First-principles data

| crystal | system | theory | remark | result |
|---|---|---|---|---|
| aqueous cleavage of the Si-O bond of Si(C(CH3)3)(OH)2-OSiH3 (a cluster model of a low-k film or a silane's monolayer) by water | extra explicit H2O: 3, medium: pure water, mechanism: associative | r2SCAN-D4/SMD//B3LYP-D4 | this method missed its lab check | Gibbs energy barrier at 25 °C (largest rise from the reactants or any minimum reached first) 105.1 kJ/mol; log10 of the Eyring rate per bond in s⁻¹ (25 °C, in pure water) -5.6 |
| bare MgO(100) | ordered monolayer of the carboxylic acid C11H5F17O2 (R-COOH → RCOO* + H*, R = 1H,1H,2H,2H-perfluorodecyl, H* on a surface anion), 2.84 molecules per nm², 1 per cell | r2SCAN+rVV10 on rev-vdW-DF2 geometries | this kind of calculation missed its lab check; such changes were mostly too negative | change in work function on coating (the step in the vacuum level, with no band bending) 2.18 eV |